## bare W(110), reacted CF3 (split into CF (on W) and 2 × F (on W)), coverage 0.88 per nm²
r²SCAN on r²SCAN+rVV10 geometries results
remark: other products may be lower
work function with the adsorbate: 5.18 eV

## bare NiSi (010) substrate (Pnma axes, b < a, c), intact adsorbed SiI4, adsorbed at a surface density of 0.89 × 10¹⁴ per cm²
r²SCAN on r²SCAN+rVV10 geometries results
remark: the thin slab distorts; the surface is metastable, as it has a lower form; partly dissociated, with a bond stretched by over 18%; at best metastable, as a reacted form is lower
work function with the adsorbate: 4.58 eV

## Ru(0001)-p(2×2)-O (θ = 1/4, hcp sites), intact adsorbed SiMe3(OH), adsorbed at a surface density of 0.99 × 10¹⁴ per cm²
r²SCAN on r²SCAN+rVV10 geometries results
work function with the adsorbate: 4.26 eV

## adsorbate-free Rh (111) facet, reacted SiHCl3 (split into Cl2Si (on Rh), H (on Rh) and Cl (on Rh)), adsorbed at a surface density of 1.01 × 10¹⁴ per cm²
r²SCAN on r²SCAN+rVV10 geometries results
remark: other products may be lower
work function with the adsorbate: 5.24 eV